Simulation summary

GePbC (#109) by DFT (r2SCAN) → density 7.878 g/cm³, ⟨d_NN⟩ 2.103 Å, lattice parameter along the a axis 3.416 Å, lattice constant c 21.08 Å, average distance from the Pb site to its 2 nearest neighbors 2.379 Å
Hf5CrCo4 (#123) by DFT (r2SCAN) → density 12.13 g/cm³, ⟨d_NN⟩ 2.748 Å, lattice parameter along the a axis 3.166 Å, lattice constant c 16.12 Å, average distance from the Cr site to its 8 nearest neighbors 2.806 Å
pyrite PtN2, +1.5% axial strain in the [001] direction by hybrid DFT (HSE06) → density 13.38 g/cm³, ⟨d_NN⟩ 1.632 Å, min. Pt–1NN distance 2.066 Å, maximum first-shell bond length around platinum 2.092 Å, mean transverse normal strain -0.152 %
SnV2Te4 (#12) by DFT (PBEsol) → density 7.090 g/cm³, ⟨d_NN⟩ 2.741 Å, lattice parameter along the a axis 15.88 Å, lattice parameter b 3.574 Å, lattice constant c 6.285 Å, β angle of the conventional unit cell 106.3 degrees
K2Mg2SbBi (#51) by hybrid DFT (HSE06) → density 3.852 g/cm³, ⟨d_NN⟩ 3.173 Å
Mn2Ag2AsS6 (#5) by DFT (PBEsol) → density 5.032 g/cm³, ⟨d_NN⟩ 2.370 Å
GaBi (#221) by DFT (r2SCAN) → density 9.103 g/cm³, ⟨d_NN⟩ 3.208 Å, lattice parameter along the a axis 3.705 Å, average distance from the Ga site to its 8 nearest neighbors 3.208 Å
Ta4Rh4As3P (Pm) by DFT (r2SCAN) → density 12.80 g/cm³, ⟨d_NN⟩ 2.457 Å, lattice parameter along the a axis 6.420 Å, lattice parameter b 3.809 Å, lattice constant c 7.378 Å, β angle of the conventional unit cell 90.23 degrees
Ni3Ir2PtCu9 (Cm) by DFT (PBEsol) → density 12.25 g/cm³, ⟨d_NN⟩ 2.499 Å, lattice parameter along the a axis 4.501 Å, lattice parameter b 7.796 Å, lattice constant c 10.37 Å, β angle of the conventional unit cell 98.30 degrees
C4F6 (#166) by r²SCAN+D3(BJ) → density 1.975 g/cm³, ⟨d_NN⟩ 1.312 Å
Ta8CoPd3 (#123) by DFT (PBEsol) → density 15.66 g/cm³, ⟨d_NN⟩ 2.760 Å, lattice parameter along the a axis 2.804 Å, lattice constant c 24.63 Å, Ta-site bond distance averaged over the first neighbor shell 2.992 Å
BaCaHgP2 (P1), P1 order with 57% unlike pairs by DFT (r2SCAN) → density 5.386 g/cm³, ⟨d_NN⟩ 2.789 Å, lattice parameter along the a axis 8.504 Å, lattice parameter b 8.510 Å, lattice constant c 8.796 Å
CGe8Si3 (#156) by DFT (r2SCAN) → density 4.643 g/cm³, ⟨d_NN⟩ 2.311 Å, lattice parameter along the a axis 3.831 Å, lattice constant c 19.06 Å, average distance from the C site to its 4 nearest neighbors 2.209 Å
Nb2Cu3Ir (#194) by DFT (PBEsol) → density 11.32 g/cm³, ⟨d_NN⟩ 2.531 Å, lattice parameter along the a axis 4.798 Å, lattice constant c 8.365 Å, average distance from the Ir site to its 6 nearest neighbors 2.523 Å
Ba3PbO5 (#215) by hybrid DFT (HSE06) → density 6.090 g/cm³, ⟨d_NN⟩ 2.347 Å, lattice parameter along the a axis 5.755 Å, average distance from the Pb site to its 4 nearest neighbors 2.045 Å
HfSnO4 (C2/m) by DFT (r2SCAN) → density 7.017 g/cm³, ⟨d_NN⟩ 1.986 Å, lattice parameter along the a axis 13.03 Å, lattice parameter b 3.961 Å, lattice constant c 6.934 Å, β angle of the conventional unit cell 107.2 degrees
Ca2HgO3 (#164) by DFT (PBEsol) → density 6.587 g/cm³, ⟨d_NN⟩ 2.374 Å, lattice parameter along the a axis 3.431 Å, lattice constant c 8.130 Å, average distance from the Hg site to its 6 nearest neighbors 2.446 Å
MgTe (I4/m) by DFT (r2SCAN) → density 4.007 g/cm³, ⟨d_NN⟩ 2.807 Å, lattice parameter along the a axis 11.13 Å, lattice constant c 4.068 Å, average distance from the Mg site to its 7 nearest neighbors 3.167 Å [experiment: MgTe (wurtzite, P63mc): density = 3.85 g/cm³]
Mo4ZrSTe9 (Cm) by r²SCAN+rVV10 → density 7.057 g/cm³, ⟨d_NN⟩ 2.683 Å, lattice parameter along the a axis 23.29 Å, lattice parameter b 3.560 Å, lattice constant c 9.482 Å, β angle of the conventional unit cell 97.73 degrees
Pb2Sb2S3Po2 (#164) by rVV10 → density 7.168 g/cm³, ⟨d_NN⟩ 3.028 Å, lattice parameter along the a axis 4.296 Å, lattice constant c 16.99 Å, average distance from the Sb site to its 6 nearest neighbors 3.050 Å
Sr2P2O5 (#71) by DFT (PBEsol) → density 3.020 g/cm³, ⟨d_NN⟩ 1.834 Å, lattice parameter along the a axis 3.724 Å, lattice parameter b 5.751 Å, lattice constant c 16.29 Å, average distance from the P site to its 3 nearest neighbors 1.687 Å
AuInO2 (#166) by DFT (PBEsol) → density 9.733 g/cm³, ⟨d_NN⟩ 2.072 Å, lattice parameter along the a axis 3.313 Å, lattice constant c 18.51 Å, average distance from the In site to its 6 nearest neighbors 2.182 Å
Na3Cl2Br (#164) by DFT (PBEsol) → density 2.619 g/cm³, ⟨d_NN⟩ 2.837 Å, lattice parameter along the a axis 4.034 Å, lattice constant c 9.886 Å, average distance from the Na site to its 6 nearest neighbors 2.854 Å
ZrTi4Te10 (P-3m1) by r²SCAN+D3(BJ) → density 6.238 g/cm³, ⟨d_NN⟩ 2.790 Å, lattice parameter along the a axis 3.822 Å, lattice constant c 32.79 Å, average distance from the Te site to its 3 nearest neighbors 2.790 Å